Calculated properties

According to RPBE//rev-vdW-DF2, atomic H adsorbed on Ru(0001) precovered with 7.5 CO per nm² (1.59 nm² cell) (remark: the same calculation in rev-vdW-DF2 missed its lab check on clean surfaces) has a formation energy E_f with respect to gaseous H2 of -0.28 eV. At the r2SCAN level, an In atom (bonded to 5 O; 3.98 Å from the defect) at an O vacancy holding one H (charge +1; as H on metal; the missing O was bonded to 1 In and 2 Ga; nearest metals Ga at 2.1 Å, In at 2.3 Å, Ga at 2.7 Å, Ga at 3.3 Å and In at 3.5 Å) in amorphous oxide of In and Ga in the atomic ratio 3:1 (remark: not checked against measurements; a learned potential made the glass; without the cell's charged background, about 0.2 eV higher per unit of positive charge; with the core hole its sign may differ) shows an initial-state In 1s core-level shift (CLS) from the mean In binding energy in the defect-free film of 0.06 eV and a ΔE_B(In 1s, initial state) with respect to the same site in the defect-free cell of 0.04 eV. At the r2SCAN ΔSCF on HSE06 geometries level, an O atom (bonded to 1 Si at 1.60 Å and 1 In at 2.01 Å with an angle of 136°; 1.5 Å from the defect's centre; 1.1 Å into the amorphous SiO2 from the interface) at interstitial H (charge +1; at the interface) in a stack of amorphous InGaZnO4 with an amorphous SiO2 overlayer (remark: atoms' shifts narrowly missed their lab check; one small model of the interface; includes a wider rearrangement of the stack; includes this model's interface dipole) shows an O 1s chemical shift from the average binding energy in the bulk-like region of the amorphous InGaZnO4 in the absence of the defect of 1.04 eV. At the HSE06 on r2SCAN geometries level, an In atom (with a share of the trapped electrons; neighbours O at 2.11, 2.19, 2.30 and 2.46 Å; nearest metal In at 2.93 Å; 3.68 Å from the defect) at interstitial H (charge -1; as a hydroxyl; nearest metals Ga at 2.3 Å, In at 2.5 Å, In at 2.7 Å, In at 2.7 Å and In at 2.9 Å) in amorphous oxide of In and Ga in the atomic ratio 1:1 (remark: such values missed their lab check, which had only other elements; a learned potential made the glass; metals trap two of the electrons, and in HSE06 such forms are almost never as stable as charge +1) shows a ¹¹⁵In quadrupolar coupling constant C_Q of -333 MHz and a quadrupolar asymmetry parameter η_Q of 0.69. According to ωB97M-V with measured sublimation enthalpies, the reaction MoO2I2(g) + 2 H2(g) → Mo(s) + I2(g) + 2 H2O(g) (remark: this method missed its lab check) has an enthalpy of reaction at 298 K of -1.05 eV. At the r2SCAN+rVV10 level, a C atom (in a molecule with no bond to the surface; bonded to 4 C) of intact adsorbed dicobalt hexacarbonyl tert-butylacetylene on amorphous SiO2 with 4.1 Si-CH3 groups/nm² (areal coverage of 0.69 per square nanometer) (remark: one small patch, and a learned potential made the glass) shows a d_min(C–C) of 1.50 Å, an upper end of the C–C bond-length range of 1.54 Å and a z coordinate relative to the highest non-hydrogen atom of the slab without adsorbate of 2.5 Å. At the r2SCAN+rVV10 level, one Ne atom in hydrogenated amorphous carbon (a-C:H) with 36% H (modelled as C96H54) (at one cell's lowest site, centred 2.61 Å from the nearest atom of the undisturbed glass, closest contact Ne to H 2.61 Å) (remark: not checked against measurements; the glass is a bond-switching model) shows an incorporation energy E_inc (free-gas reference, negative means bound) of -0.16 eV and a zero-point correction to the dissolution energy of 0.01 eV. At the HSE06 on r2SCAN geometries level, an O atom (bonded to 4 In; to 3 In without the defect; 2.77 Å from the defect) at an O vacancy (charge +2; the missing O was bonded to 4 In; nearest metals In at 2.2 Å, In at 2.3 Å, In at 2.3 Å, In at 2.7 Å and In at 3.6 Å) in glassy In2O3 (remark: such values missed their lab check; a learned potential made the glass; includes a lasting rearrangement of the glass) shows a ¹⁷O C_Q of -1.30 MHz. At the RPBE//rev-vdW-DF2 level, SiFI3 adsorbed at the Ru/Si-terminated (110) face of CsCl-type RuSi (remark: the same calculation in rev-vdW-DF2 missed its lab check; some starts fell apart, so it may be short-lived) shows a binding energy to the surface (negative if bound) of 0.27 eV and a formation energy relative to HF(g), SiH4(g), HI(g) and H2(g) of -2.54 eV. According to BEEF-vdW on rescaled rev-vdW-DF2 geometries, subsurface C_i in Ir(100) (1.7 C atoms/nm², lowest-energy site 2.15–4.3 Å below the surface) (remark: the same calculation in rev-vdW-DF2 missed its lab check on pure metals; the real surface reconstructs, unlike this one) has an absorption energy (μ_C = E(CH4) − 2 E(H2), gas-phase references, exothermic negative) of 3.38 eV and an energy relative to the C adatom of 2.33 eV. According to RPA+rSE@PBEsol//r2SCAN+rVV10, SiMe3(NMe2) adsorbed on bare β-Si3N4(0001) (molecular adsorption, coverage 0.67 nm⁻²) (remark: not checked against measurements; the surface is metastable, as it has a lower form; at best metastable, as a reacted form is lower in r2SCAN+rVV10) has a ΔE_ads (negative means binding) of -2.42 eV. At the r2SCAN level, Ca-doped polar orthorhombic HfO2 (Pca2₁) with Ca on 6.25% of cation sites and charge-compensating vacancies on 3.12% of O sites (σ = 0, Hf30Ca2O62 SQS (one configuration), homogeneous P reversal through P4_2/nmc) (remark: not checked against measurements; the tetragonal structure is distorted) shows a polarization reversal barrier of 56.0 meV per formula unit, an end-point energy difference of the switching path (final minus initial) at fixed dopant arrangement of 40.1 meV per formula unit and a ½ΔP on switching, c-axis component of 43.3 μC cm⁻². According to LAK ΔSCF on r2SCAN geometries, an O atom (neighbours Zn at 1.83 Å (which has 3 O), Ga at 1.88 Å (4 O), In at 2.08 Å (4 O); 3.21 Å from the defect) at an O vacancy (charge +2; the missing O was bonded to 2 In and 1 Zn; nearest metals Zn at 2.4 Å, Zn at 2.8 Å, In at 2.9 Å, Ga at 3.9 Å and Zn at 4.0 Å) in amorphous InGaZnO4 of low density (4.75 g/cm³) (remark: not checked against measurements; a learned potential made the glass; includes a lasting rearrangement of the glass; without the cell's charged background, about 0.2 eV higher per unit of positive charge) has an O 1s XPS binding energy shift vs. the mean over O atoms in the defect-free film of 0.54 eV. At the HSE06 (partly with r2SCAN force constants) + T-matrix and Boltzmann transport level, a carbon atom occupying a hafnium lattice site (CHf) in monoclinic HfO2 (charge state 0, off-center C resembling a vacancy-interstitial pair, defect density 1e20 cm⁻³) (remark: the same calculation in r2SCAN missed its lab check; the host's anharmonic force constants fit less well than usual) shows a mean inverse phonon lifetime at 1.5 THz from the defect mass difference alone of 0.84 ns⁻¹, a mean inverse phonon lifetime at 2 THz from the defect mass difference alone of 2.5 ns⁻¹, a mean inverse phonon lifetime at 3 THz from the defect mass difference alone of 14 ns⁻¹, a mean inverse phonon lifetime at 4 THz from the defect mass difference alone of 38 ns⁻¹, a mean inverse phonon lifetime at 6 THz from the defect mass difference alone of 53 ns⁻¹ and a mean inverse phonon lifetime at 8 THz from the defect mass difference alone of 17 ns⁻¹. At the r2SCAN+rVV10//rev-vdW-DF2 level, the dissociation step SiN(a) → N(a) + Si(a) on TiAl(110) (γ phase, Al termination) (remark: the same calculation in rev-vdW-DF2 missed its lab check; the slab's lower magnetic state isn't used) shows an activation barrier relative to the adsorbed reactant of 0.33 eV. According to binary-encounter-Bethe (BEB) theory on Hartree-Fock orbitals with an ωB97M-V threshold, gaseous ScCl2Br (name: bromodichloroscandium) (remark: not checked against measurements; Hartree-Fock's electronic state may differ from DFT's) has an electron collisional ionisation rate coefficient in a Maxwellian plasma with kT_e = 2 eV of 2.4e-16 m³/s, an electron collisional ionisation rate coefficient in a Maxwellian plasma with kT_e = 3 eV of 2.4e-15 m³/s, an electron collisional ionisation rate coefficient in a Maxwellian plasma with kT_e = 5 eV of 1.8e-14 m³/s and an electron collisional ionisation rate coefficient in a Maxwellian plasma with kT_e = 10 eV of 9.5e-14 m³/s. At the PBE0-D3(BJ) level, the gas-phase reaction SiH(OMe)3 → SiH(OMe)2 + OMe (remark: not checked against measurements) shows a DH_298 (bond dissociation enthalpy) of 475.9 kJ mol⁻¹ and a reaction entropy at a temperature of 298 K and a pressure of 1 bar of 177 J/(mol K). At the HSE06 level, a rhodium atom occupying a silicon lattice site (RhSi) in 4H-SiC (P6_3mc) (h configuration on the Si sublattice, M(q = -1) = 2 μ_B, M(q = -2) = 3 μ_B) (remark: such barriers missed their lab check, and real ones can be far lower) shows a classical electron trapping barrier from configuration-coordinate potential energy curves, defect charge -1 before capture of 0.03 eV and an E_b (Marcus), electron capture, q = -1 of 0.03 eV. At the rev-vdW-DF2//PBE0-D3(BJ) level, the gas-phase reaction C2H6 → 2 CH3 shows a ΔH_r(T = 298 K) of 375.3 kJ mol⁻¹. At the r2SCAN+rVV10 level, w-AlN with 6.25% Zr and 2.08% compensating vacancies on the cation sublattice ((0001)-oriented film at -3% biaxial strain, single Al44Zr3N48 special quasirandom structure) (remark: not checked against measurements) shows a static dielectric constant perpendicular to c at fixed strain of 8.05 and a low-frequency dielectric constant for E ∥ c, clamped cell of 10.92. At the HSE06 on r2SCAN geometries level, an O atom (bonded to 3 Zn; 2.77 Å from the defect) at interstitial H (charge +1; as a hydroxyl; nearest metals Zn at 2.3 Å, Zn at 2.4 Å, Zn at 2.5 Å, Zn at 2.7 Å and Zn at 3.0 Å) in amorphous Ga-Zn oxide (Ga:Zn = 1:5) (remark: such values missed their lab check; a learned potential made the glass) shows a ¹⁷O C_Q of 3.06 MHz. At the HISS level, N on O's site in amorphous In-Ga-Zn oxide (In:Ga:Zn = 5:1:6) (at an O site originally bonded to Ga at 1.84 Å, In at 2.06 Å, In at 2.16 Å) (remark: a learned potential made the glass; not checked against measurements, and a related check on crystals missed; one site in one model) shows a V_O filling energy per ½N2 (charge 0 vacant, -1 occupied, ε_F at the CBM, negative if energy is released) of 0.64 eV and a V_O filling energy per ½N2 (charge +2 vacant, -1 occupied, ε_F at the CBM, negative if energy is released) of -0.83 eV. At the r2SCAN + Boltzmann transport with a constant relaxation time level, B2 YAu (r2SCAN-optimized geometry) (remark: this method missed its lab check on Hall coefficients for a constant mean free path) shows an ordinary low-field Hall coefficient R_H at 295 K (negative for electrons) of 0.530 ×10⁻¹⁰ m³/C. At the LDA level, monoclinic (P21/c) HfO2 with Nd on 12.5% of the cation sites and compensating vacancies on 3.12% of the O sites (stress-free, one quasi-random Hf28Nd4O62 cell) (remark: not checked against measurements) shows an ε_∞ (mean) of 4.90.